First-principles data

InAlP2 (P-4m2) doped with zinc to 6.8×10²⁰ cm⁻³ (6.25% of the indium sites), ordered alloy phase, periodic dopants in the neutral charge state, undoped r2SCAN lattice vectors, spin-orbit effects omitted | TASK on r2SCAN geometries (remark: not checked against measurements) | scattering potential of the dopant for valence band holes (product of cell volume and r.m.s. matrix element, wave vector change 0.55 Å⁻¹, 0.19 eV from the band edge) 46 eV Å³
γ-InSe in space group R3m with Zn on 3.12% of its In sites, N(Zn) = 5.3×10²⁰ cm⁻³, bulk, supercell with neutral dopants, site next to 3 Se and 1 In in the lower (−z) half-layer, fixed undoped r2SCAN+rVV10 lattice, Wyckoff site symmetry 3m, spin-orbit coupling omitted | TASK on r2SCAN+rVV10 geometries (remark: not checked against measurements; another form is close in energy, and other methods may prefer it) | scattering potential of the dopant for valence band holes (product of cell volume and r.m.s. matrix element, wave vector change 0.52 Å⁻¹, 0.36 eV from the band edge) 170 eV Å³
P-4m2 phase of GaAlAs2 in which magnesium substitutes for 12.5% of the gallium atoms (1.4×10²¹ dopants per cm³), ordered alloy phase, periodic dopants in the neutral charge state, undoped r2SCAN lattice vectors, spin-orbit effects omitted | LAK on r2SCAN geometries (remark: not checked against measurements) | scattering potential of the dopant for valence band holes (product of cell volume and r.m.s. matrix element, wave vector change 0.78 Å⁻¹, 0.23 eV from the band edge) 53 eV Å³
Zn-site-doped ZnTe (F-43m) with 2.8×10²⁰ Li atoms per cm³ (1.56% of that sublattice), neutral dopants in a periodic supercell, lattice constants fixed at the undoped r2SCAN+rVV10 values, without SOC | r²SCAN (remark: not checked against measurements) | scattering potential of the dopant for valence band holes (product of cell volume and r.m.s. matrix element, wave vector change 0.45 Å⁻¹, 0.14 eV from the band edge) 20 eV Å³
Si (Fd-3m) with Be on 3.12% of the Si sites (1.5×10²¹ cm⁻³), periodic array of neutral dopants, at the undoped r2SCAN lattice, no spin-orbit coupling | LAK on r2SCAN geometries (remark: not checked against measurements) | scattering potential of the dopant for valence band holes (product of cell volume and r.m.s. matrix element, wave vector change 0.82 Å⁻¹, 0.32 eV from the band edge) 130 eV Å³
AlSb (F-43m) at 6.25% Be occupancy of the Al site (1.1×10²¹ Be atoms per cm³), neutral dopants in a periodic supercell, lattice constants fixed at the undoped r2SCAN+rVV10 values, without SOC | HSE06 on r2SCAN geometries (remark: not checked against measurements) | scattering potential of the dopant for valence band holes (product of cell volume and r.m.s. matrix element, wave vector change 0.72 Å⁻¹, 0.22 eV from the band edge) 36 eV Å³
AlSb (F-43m) with Zn on 1.56% of the Al sites (2.7×10²⁰ cm⁻³), periodic array of neutral dopants, at the undoped r2SCAN+rVV10 lattice, no spin-orbit coupling | LAK on r2SCAN geometries (remark: not checked against measurements) | scattering potential of the dopant for valence band holes (product of cell volume and r.m.s. matrix element, wave vector change 0.44 Å⁻¹, 0.16 eV from the band edge) 58 eV Å³
BAs (F-43m) at 3.12% Be occupancy of the B site (1.1×10²¹ Be atoms per cm³), periodic neutral impurities, r2SCAN lattice of the undoped host, spin-orbit coupling neglected | LAK on r2SCAN geometries (remark: not checked against measurements) | scattering potential of the dopant for valence band holes (product of cell volume and r.m.s. matrix element, wave vector change 0.66 Å⁻¹, 0.48 eV from the band edge) 60 eV Å³